Simulation summary

Formula; Symmetry; Method; Remark; Result
Gd(OH)2Br; P21/m, monoclinic; r²SCAN+rVV10; -; magnetic moment 0.00 μB/atom
ScNi5; P6/mmm, hexagonal; r2SCAN meta-GGA; metallic, and in good metals electrons carry most of the heat; "B/G 2.07; longitudinal wave speed c_L 6.24 km s⁻¹; transverse elastic wave velocity v_t 3.38 km s⁻¹; average sound velocity 3.77 km s⁻¹; Debye temp. 484 K; minimum lattice contribution to the thermal conductivity 1.3 W/(m K)"
CrUSe3; Pnma, orthorhombic; r2SCAN meta-GGA; -; bulk modulus B 71 GPa
Y6CoBr10; P-1, triclinic; r²SCAN+rVV10; -; magnetic moment 0.00 μB/atom
LiAgSO4; I-4, tetragonal; r2SCAN meta-GGA; -; C16 0.7 GPa
KCoMnCl6; P1; r²SCAN+U+rVV10; -; "E_above_hull 42 meV per atom; mass density 2.62 g/cm3"
RbMgMnBr5; C2/c; r²SCAN+U+rVV10; -; heat of formation -1.57 eV atom⁻¹
AgGaP2S6; Pbca, orthorhombic; r²SCAN+rVV10; -; average volume per atom 22.6 Å3/atom
CH7F5N6O2S; P-1, triclinic; r²SCAN+rVV10; -; "E_above_hull 402 meV per atom; cohesive energy per atom 3.65 eV atom⁻¹; mass density 2.14 g/cm3"
Ra2NiPaO6; Fm-3m, cubic; r²SCAN+U; -; "abs(m_spin) on Ni (SOC) 1.47 Bohr magnetons; total m_s (with SOC) 1.07 μB per formula unit"
YCo3C; Pm-3m, cubic; r2SCAN meta-GGA; -; density of electronic states at ε_F 0.40 per eV per atom
ordered Mn2CoGe0.5Si0.5; P-4m2, tetragonal; r2SCAN meta-GGA; -; "(ρλ)_max (worst transport axis) 35.0 ×10⁻¹⁶ Ω m²; spin polarization of the current 90 %"
Ba2Pd3PtGa4; P-4m2, tetragonal; r2SCAN meta-GGA; -; "ε′(633 nm) -9.8; imaginary relative permittivity (2nk) at 633 nm 11"
ScZn5; P6/mmm, hexagonal; r2SCAN meta-GGA; -; "Bader volume averaged over Sc sites 13.0 Å3; Bader volume averaged over Zn sites 16.1 Å3"
Y2Au4Ga5; Fmmm, orthorhombic; r2SCAN meta-GGA; -; "bare Drude plasma energy 4.28 eV; lowest bare plasma energy over all polarisations 3.82 eV; lowest volume plasmon energy E_p 12.47 eV; plasmonic FOM (−Re ε/Im ε) at 633 nm 0.35; fraction of incident sunlight absorbed by an opaque specimen 36 %; luminous transmittance T_lum for a 10 nm thin film 18 %"
NiAs-type FeN; P63/mmc, hexagonal; r2SCAN meta-GGA; metallic, and in good metals electrons carry most of the heat; "B/G 0.77; longitudinal wave speed c_L 5.84 km s⁻¹; transverse elastic wave velocity v_t 4.03 km s⁻¹; average sound velocity 4.38 km s⁻¹; Debye temp. 635 K; minimum lattice contribution to the thermal conductivity 1.8 W/(m K)"